the reaction Al(N(CH3)2)(EtCp)* → Al(EtCp)* + N(CH3)2* on Al/Ru-terminated RuAl(110) was studied in harmonic transition-state theory on optB88-vdW//rev-vdW-DF2 (remark: the same calculation in rev-vdW-DF2 missed its lab check on barriers; an adsorbate's ring lies on the surface, and has nearly left its metal), where its log10 of the forward rate constant in s⁻¹ at 200 °C equals 4.5, its log10 of the forward rate constant in s⁻¹ at 300 °C equals 6.1 and its log10 of the forward rate constant in s⁻¹ at 400 °C equals 7.3.

Within harmonic transition-state theory on rev-vdW-DF2, the reaction CH3OH* → CH3* + OH* on Rh(111) precovered with 1.9 (MeCp) per nm² (in-plane cell area 1.57 nm²) (remark: this method missed its lab check on clean surfaces' barriers) is found to have a log10 of the forward rate constant in s⁻¹ at 200 °C of -8.2, a log10 of the forward rate constant in s⁻¹ at 300 °C of -4.7, a log10 of the forward rate constant in s⁻¹ at 400 °C of -2.2, a log10 of the reverse rate constant in s⁻¹ at 300 °C, per site at unit coverages of -5.9 and a log10(reaction probability per collision from the gas) at 300 °C, site blocking by the layer ignored of -15.4.

the reaction ZrCp2Cl2* + AlCl2* → ZrCp2Cl* + AlCl3* on Al-terminated D023-ZrAl3(110) was studied in harmonic transition-state theory on optB88-vdW//rev-vdW-DF2 (remark: the same calculation in rev-vdW-DF2 missed its lab check on barriers; a lower minimum lies just before the saddle), where its base-10 logarithm of the per-site forward rate constant in s⁻¹ at 200 °C and unit coverages equals 13.0, its base-10 logarithm of the per-site forward rate constant in s⁻¹ at 300 °C and unit coverages equals 13.1 and its base-10 logarithm of the per-site forward rate constant in s⁻¹ at 400 °C and unit coverages equals 13.1.

the reaction Ru(dmbd)(CO)3* → Ru(CO)3* + dmbd* on Ru(10-15) precovered with 11.8 H per nm² (1.69 nm² cell, dmbd: 2,3-dimethylbutadiene) was studied in harmonic transition-state theory on optB88-vdW//rev-vdW-DF2 (remark: the same calculation in rev-vdW-DF2 missed its lab check on clean surfaces' barriers; an adsorbed state may be short-lived; it may split as it lands; DFT didn't follow the whole path; may be too fast, as any rise to the separated fragments isn't counted), where its log10 of the forward rate constant in s⁻¹ at 200 °C equals 4.3, its log10 of the forward rate constant in s⁻¹ at 300 °C equals 5.5 and its log10 of the forward rate constant in s⁻¹ at 400 °C equals 6.4.

Within harmonic transition-state theory on r2SCAN+rVV10//rev-vdW-DF2, scission of surface-bound CCHCHCHCO into surface-bound CHCHCHC and CO on Ir(100) (remark: the same calculation in rev-vdW-DF2 missed its lab check on barriers) is found to have a log10 of the forward rate constant in s⁻¹ at 200 °C of 11.4, a log10 of the forward rate constant in s⁻¹ at 300 °C of 11.7, a log10 of the forward rate constant in s⁻¹ at 400 °C of 11.9 and a log10 of the reverse rate constant in s⁻¹ at 300 °C, per site at unit coverages of 0.3.

Mo(CH2CHCHCH2)3* → Mo(CH2CHCHCH2)2(CH2CHCCH2)* + H* on Mo(110) already carrying 9.1 × 10¹⁴ CO/cm² (in-plane cell area 1.75 nm²) was studied in harmonic transition-state theory on RPBE//rev-vdW-DF2 (remark: the program warned about an electronic state; includes a transfer of charge that depends on the cell, and is probably overstated; may be too fast, as any rise to the separated fragments isn't counted), where its log10 of the forward rate constant in s⁻¹ at 200 °C equals -26.8, its log10 of the forward rate constant in s⁻¹ at 300 °C equals -20.1 and its log10 of the forward rate constant in s⁻¹ at 400 °C equals -15.5.

SiHCl3* → SiCl3* + H* on Br-precovered, Si-terminated tetragonal MoSi2(112) (6.5 Br/nm²) (in-plane cell area 1.24 nm²) was studied in harmonic transition-state theory on r2SCAN+rVV10//rev-vdW-DF2 (remark: the same calculation in rev-vdW-DF2 missed its lab check on clean surfaces' barriers; the surface itself rearranges; the layer rearranges into a lower form than its reference; the layer has a lower arrangement that the search missed; counts from the reactant's rearranged layer; the top may be too high, as its layer is in a higher form than the reactant's; may be too fast, as any rise to the separated fragments isn't counted), where its log10 of the forward rate constant in s⁻¹ at 200 °C equals -3.5, its log10 of the forward rate constant in s⁻¹ at 300 °C equals -0.8 and its log10 of the forward rate constant in s⁻¹ at 400 °C equals 1.1.

Within harmonic transition-state theory on r2SCAN+rVV10//rev-vdW-DF2, the reaction IrCl(CO)3* → IrCl(CO)2* + CO* on Si-terminated IrSi(011) (axes b < a < c) precovered with 7.6 Cl per nm² (in-plane cell area 1.57 nm²) (remark: the same calculation in rev-vdW-DF2 missed its lab check on clean surfaces' barriers; a bond is so stretched that an adsorbate may be little more than its pieces; the layer rearranges into a higher form than its reference, and a lower one may exist; an adsorbed state may be short-lived; it may split as it lands; may be too fast, as any rise to the separated fragments isn't counted) is found to have a log10 of the forward rate constant in s⁻¹ at 200 °C of 8.7, a log10 of the forward rate constant in s⁻¹ at 300 °C of 9.4 and a log10 of the forward rate constant in s⁻¹ at 400 °C of 9.8.

Within harmonic transition-state theory on rev-vdW-DF2, the reaction Al(N(CH3)2)2(Cp)* → Al(N(CH3)2)2* + (Cp)* on Al/Cu-terminated θ-CuAl2(101) (remark: this method missed its lab check on barriers; the surface itself rearranges; the saddle has no imaginary mode on a rigid slab) is found to have a log10 of the forward rate constant in s⁻¹ at 200 °C of 10.0, a log10 of the forward rate constant in s⁻¹ at 300 °C of 10.6 and a log10 of the forward rate constant in s⁻¹ at 400 °C of 11.0.

the reaction dmap* → CH3N(CH3)CH2C(CH3)O* + H* on Al/Ni-terminated NiAl(110) precovered with 6.4 O per nm² (0.94 nm² cell, dmap: 1-dimethylamino-2-propoxide) was studied in harmonic transition-state theory on RPBE//rev-vdW-DF2 (remark: the barrier may be too high, as the path starts above the reactants' lowest state; the surface itself rearranges; the search may have missed a lower arrangement of the layer), where its log10 of the forward rate constant in s⁻¹ at 200 °C equals 2.6, its log10 of the forward rate constant in s⁻¹ at 300 °C equals 4.7 and its log10 of the forward rate constant in s⁻¹ at 400 °C equals 6.2.

Within harmonic transition-state theory on optB88-vdW//rev-vdW-DF2, the reaction Hf(N(CH3)2)2(NH2)(Cp)* → Hf(N(CH3)2)2Cp(NH)* + H* on Hf/N-terminated HfN(100) (remark: the same calculation in rev-vdW-DF2 missed its lab check on barriers; the barrier may be too low, as DFT didn't follow the whole path) is found to have a log10 of the forward rate constant in s⁻¹ at 200 °C of 5.3, a log10 of the forward rate constant in s⁻¹ at 300 °C of 6.7, a log10 of the forward rate constant in s⁻¹ at 400 °C of 7.7 and a log10 of the reverse rate constant in s⁻¹ at 300 °C, per site at unit coverages of -1.1.

Within harmonic transition-state theory on RPBE//rev-vdW-DF2, the reaction Co(iPr-amd)2* + H* → Co(iPr-amd)* + HiPr-amd* on Si-terminated CoSi2(111) (HiPr-amd: N,N'-diisopropylacetamidine, iPr-amd: N,N'-diisopropylacetamidinate) (remark: the saddle is only one stage's, and another may be higher; DFT didn't follow the whole path) is found to have a base-10 logarithm of the per-site forward rate constant in s⁻¹ at 200 °C and unit coverages of -6.3, a base-10 logarithm of the per-site forward rate constant in s⁻¹ at 300 °C and unit coverages of -3.2, a base-10 logarithm of the per-site forward rate constant in s⁻¹ at 400 °C and unit coverages of -1.0 and a log10 of the reverse rate constant in s⁻¹ at 300 °C, per site at unit coverages of -32.2.